Calculations on the rhombohedral Al2Cu4Ni(11-20) surface (R3m) (6.6 Å thick) with GGA-PBEsol yield a near-Fermi-level density of states (DOS, window half-width ≈ 0.2 eV) of 0.464 states/eV per atom.

With HSE06 hybrid DFT, we obtain for the trigonal AsHfPZr(11-20) surface (P-3m1) (5.5 Å thick) a work function Φ of 4.0 eV.

Calculations on a neutral Ta vacancy (V_Ta) (site 1 of 2) in monoclinic LuO8ScTa2 (C2) (24-atom supercell) with GGA-PBEsol yield a M_tot per cell of 5 Bohr magnetons and a largest local magnetic moment (spin contribution) of 0.951 Bohr magnetons.

With DFT-LDA, we obtain for the tetragonal CaRhSi(1 0 0) surface (P4/nmm) (8.2 Å thick) (remark: doubtful: it includes the strain energy of another functional's geometry) a surface energy σ of 1.4 J/m2.

With HSE06+D3(BJ), we obtain for a neutral Ta vacancy (V_Ta) (site 2 of 2) in monoclinic Hf2Se7Ta2Te (Pm) (24-atom supercell, referenced to the pure elements) (remark: doubtful: it includes the strain energy of another functional's geometry) a defect formation enthalpy ΔHf of 3.3 eV.

With r2SCAN meta-GGA, we obtain for rhombohedral C4Ta2WZr (R3m) a formation energy of -0.6 eV atom⁻¹.

With GGA-PBEsol, we obtain for tetragonal Ga2SSi (I-42d) a formation energy of -0.3 eV atom⁻¹.

With GGA-PBEsol, we obtain for the tetragonal Ba2GaSr(1 1 0) surface (P4/mmm) (5.8 Å thick) a work function Φ of 2.5 eV.

Calculations on Bi substituting for Mg (Bi_Mg) in tetragonal Cs3H5Mg (I4/mcm) (substituted fraction x = 1/4) with GGA-PBEsol yield a M_tot per cell of 1.001 Bohr magnetons and a largest local magnetic moment (spin contribution) of 0.217 Bohr magnetons.

With DFT-LDA, we obtain for the monoclinic Al2Ni(1 0 0) surface (C2/m) (19.3 Å thick) (remark: doubtful) a near-Fermi-level density of states (DOS, window half-width ≈ 0.2 eV) of 0.479 states/eV per atom.

Calculations on a neutral Pd vacancy in PtPdSi (Pnma) (24-atom cell) with r²SCAN+SOC yield a near-Fermi-level density of states (DOS, window half-width ≈ 0.4 eV) of 0.216 states/eV per atom.

With WC, we obtain for a neutral Au-on-Rh antisite in Sc3RhAu2 (P4/mmm) (24-atom cell) a near-Fermi-level density of states (DOS, window half-width ≈ 0.4 eV) of 0.753 states/eV per atom.

With HSE06 hybrid DFT, we obtain for Ge substituting for P (Ge_P) (site 4 of 8) in monoclinic Al7InP8 (Cm) (substituted fraction x = 1/24) a computed maximum bandgap in the neighbourhood of the Fermi energy of 1.479 eV and a computed gap between the highest occupied and lowest unoccupied levels of 0.000 eV.

Calculations on the rhombohedral GaIn2Sr4(10-11) surface (R-3m) (9.5 Å thick) with r2SCAN meta-GGA yield a surface energy σ of 0.7 J/m2.

With PET-OMat-S+D3(BJ) (machine-learned potential), we obtain for a two-dimensional (2D) nanosheet of monoclinic MoS7SeW3 (Pm) (layer number N = 1) a cleavage energy Ecl of 0.5 J/m2.

With WC, we obtain for Hf substituting for Y (site 2 of 2) in Y2ZnO4 (C2/m) (1 in 8) a M_tot per cell of 0.936 Bohr magnetons and a largest local magnetic moment (spin contribution) of 0.204 Bohr magnetons.

Calculations on a sheet of SnTeS4 (P2/m) (4 layers) with HSE12s yield an IP of 6.3 eV.

Calculations on Cl substituting for Te (Cl_Te) in monoclinic BrCoTe (Cm) (substituted fraction x = 1/12) with r²SCAN+rVV10 yield a substitution energy of -0.6 eV.

Calculations on RhPdAu7 (Imm2) with MACE-MPA-0 (machine-learned potential) yield a G_VRH of 32.67 GPa, a VRH-averaged elastic modulus E of 91.17 GPa, a frequency of the highest optical mode at Γ in the computed cell of 136.9 cm^-1, a formation energy referenced to the I4/mmm phases of RhPd8 and RhAu8 of -21.64 meV atom⁻¹, a Poisson's ratio νH in the Hill approximation of 0.395 and a longitudinal sound velocity vl (polycrystalline) of 3.336 km/s.

With r2SCAN meta-GGA, we obtain for a neutral Ni antisite on the Cu site (Ni_Cu) (next to 4 Al, 6 Cu and 2 Ni) in tetragonal Al2Cu5Ni (P4/mmm) (32-atom supercell) a near-Fermi-level density of states (DOS, window half-width ≈ 0.4 eV) of 0.381 states/eV per atom.

Calculations on a neutral Ba vacancy (V_Ba) in trigonal Au6Ba2Sr (P-31m) (27-atom supercell, referenced to the pure elements) with r²SCAN+D4 yield a defect formation enthalpy ΔHf of 3.7 eV.

With r²SCAN+D3(BJ)-ATM+SOC, we obtain for Te substituting for Se (Te_Se) in orthorhombic S6Se2Ta3W (Imm2) (substituted fraction x = 1/4) a near-Fermi-level density of states (DOS, window half-width ≈ 0.4 eV) of 0.453 states/eV per atom.

With HSE06 hybrid DFT, we obtain for orthorhombic Ag2Se3Sn (Fdd2) a computed band gap Eg of 0.3 eV. In the lab, Ag2Se3Sn (phase not stated) shows a band gap of 0.81 eV (293 K, photoelectric gap, photoconductivity).

Calculations on S substituting for N (S_N) (next to 3 Ti and 3 Zr) in rhombohedral N4Ti2VZr (R-3m) (substituted fraction x = 1/16) with PET-OMat-S (machine-learned potential) yield a substitution energy of 2.7 eV.